First-principles data

Task: estimate the r2SCAN result for an O atom (bonded to 2 In and 2 Ga; 3.62 Å from the defect) at interstitial H (charge -1; as a hydroxyl; nearest metals Ga at 2.5 Å, In at 2.7 Å, In at 2.9 Å, In at 2.9 Å and In at 3.0 Å) in amorphous indium gallium zinc oxide with an atomic ratio of In:Ga:Zn = 3:2:1 (remark: not checked against measurements; a learned potential made the glass; it may ionize in a larger cell; metals trap two of the electrons, and in HSE06 such forms are almost never as stable as charge +1; includes a lasting rearrangement of the glass; without the cell's charged background, about 0.2 eV higher per unit of positive charge; with the core hole its sign may differ).
Answer: O 1s binding energy shift in the initial-state approximation, relative to the O mean in the pristine film 0.22 eV and O 1s BE shift (initial state only, same atom, defective minus pristine) -0.14 eV

Q: What does ωB97M-V/SMD//B3LYP-D4 give for the transition state in the aqueous cleavage of the Si-H bond of SiH2(CH3)-H (a cluster model of hydrogen-rich SiC or SiCO) by water (3 further explicit waters, in pure water, direct path with no adduct; at this point: Si-O forms, Si-H breaks and 4 H transfers)?
A: The WBI(Si–H_leaving) is 0.58, the IAO charge on the central Si atom is 0.96 e, the net atomic charge of the leaving H from IAO population analysis is -0.34 e and the Si-O Wiberg bond order (forming bond) is 0.44.

Q: What does r2SCAN+rVV10 give for the reaction Hf(N2H4)2* + 4 F* → Hf vacancy + HfF4(N2H4)2(g) at a top Hf atom (originally bonded to 6 F; already out on the surface, 6.3 Å from its lattice site) on fluorinated m-HfO2(-111) with 18.3 F/nm² (1.31 nm² cell of a rebuilt version of the surface) (remark: not checked against measurements; the surface has many rebuilt forms, and lower ones may exist; the surface is metastable, as it has a lower form)?
A: The E_des of the etch product is 3.75 eV.

Q: What does LAK on r2SCAN geometries give for an O atom (bonded to 3 In; 2.83 Å from the defect) at interstitial H (charge -1; as a hydroxyl; nearest metals Zn at 2.5 Å, Zn at 2.7 Å, In at 2.8 Å, In at 2.8 Å and In at 2.9 Å) in In-Zn-O in the amorphous phase (In:Zn at. ratio 5:1) (remark: such values missed their lab check; a learned potential made the glass; it may ionize in a larger cell; metals trap two of the electrons, and in HSE06 such forms are almost never as stable as charge +1)?
A: The ¹⁷O quadrupole coupling constant (C_Q) is 4.52 MHz.

Task: estimate the r2SCAN + T-matrix and Boltzmann transport result for Y on Si's site in 4H-SiC (P63mc) (4H polytype, quasi-cubic (k) Si site, neutral, 1 unpaired electron, 1e20 defects/cm³) (remark: this method missed its lab check; leaves out scattering by the defect's spin or reorientation; rough, as its electronic state depends on the k-points).
Answer: phonon thermal conductivity normal to the c-axis at 300 K 142 W m⁻¹ K⁻¹ and c-axis lattice thermal conductivity κL at 300 K 127 W m⁻¹ K⁻¹

Task: estimate the DLPNO-CCSD(T)/CBS//B3LYP-D4 plus ωB97M-V/SMD solvation result for the aqueous cleavage of the Ge-H bond of GeH3-H by F⁻ with NH4⁺ (direct reaction with 1 M pre-associated etchant without forming an adduct, 3 extra explicit solvent waters) (remark: this method missed its lab check).
Answer: G(reactant complex) − G(separated reactants) at 25 °C 30.6 kJ/mol, G(TS) − ΣG(isolated reactants) at 25 °C for Ge–F formation and Ge–H scission with H transfer 163.1 kJ/mol and ΔG(separated reactants → product complex) at 25 °C 54.8 kJ/mol

Task: estimate the RPBE//r2SCAN+rVV10 result for the reaction Bi (adatom) + Si (top layer) → Bi (top layer) + Si (adatom) (incorporation of an adatom) on clean Si(001)-(2×1) under −3.0% biaxial strain (2.22 nm² supercell) (remark: not checked against measurements).
Answer: incorporation energy, with negative values meaning that incorporation is favored 0.04 eV

Q: What does r2SCAN molecular dynamics give for the recoil ejection of HfS from the surface of reconstructed clean m-HfO2(001) surface, subsequently with S substituted for O at 11.4 nm⁻² (one trajectory at a recoil energy of 19.54 eV, collective outward-normal kick to HfS including bridging ligands, 2 Hf-O, 4 Hf-S and 2 S-Hf surface bonds, Hf 1.36 Å below the highest atom, 1.06 nm² cell, 0 K)?
A: The increase in potential energy at t = 301.03 fs is 12.99 eV and the increase in potential energy at t = 349.03 fs is 13.45 eV.

Task: estimate the rev-vdW-DF2 result for the reaction 2 NiCp2(g) + 3 Al(CH3)3(g) + 13/2 H2(g) → Ni2Al3(s) + 4 CpH(g) + 9 CH4(g) (remark: this method missed its lab check, putting depositions too far uphill).
Answer: ZPE-uncorrected reaction energy (electronic energies only) -10.98 eV, free energy of reaction, ΔGr, at 200 °C and a partial pressure of 1 bar for each gas -10.11 eV, free energy of reaction, ΔGr, at 300 °C and a partial pressure of 1 bar for each gas -10.14 eV and free energy of reaction, ΔGr, at 400 °C and a partial pressure of 1 bar for each gas -10.13 eV

Q: What does r2SCAN on r2SCAN+rVV10 geometries give for an F atom (bonded to 3 Rh of the surface) of the adsorbed product of the step WF6 → WF5* + F* on adsorbate-free Rh (111) facet (at a coverage of 1.01/nm²) (remark: the product may have lower forms)?
A: The net Bader charge of the fluorine atom in the ground state is -0.62 e, the QTAIM charge of F in the presence of the core hole, including the hole's charge is -0.04 e and the Bader electrons gained by the adsorbate upon core-hole creation (overestimates the charge transfer) is 0.48.

Task: estimate the r2SCAN+rVV10 result for the reaction Si-O + HCl → Si-Cl + H-O of one molecule with one Si-O bond in BSG dielectric containing four boron atoms per 15 silicon atoms (represented by Si30B8O72) (precursor state, intact molecule beside a representative 1.62 Å bond in a 130° Si–O–Si bridge, target Si bound to 4 O, departing O to 2 Si) (remark: the glass is a bond-switching model).
Answer: atoms-in-molecules (AIM) charge on the Si undergoing attack 3.27 e, q_Bader(leaving O) -1.63 e, AIM charge on the chlorine atom from the reactant molecule -0.31 e and Bader charge on the transferred H atom 0.33 e

Task: estimate the r2SCAN with semicore states result for an O atom (bonded to 3 In and 1 Zn at 2.01 to 2.26 Å) in In-Zn-O in the amorphous phase (In:Zn at. ratio 2:1) (defect-free, melt-quenched sample 4) (remark: such values missed their lab check; a learned potential made the glass).
Answer: ¹⁷O quadrupole coupling constant (C_Q) 1.19 MHz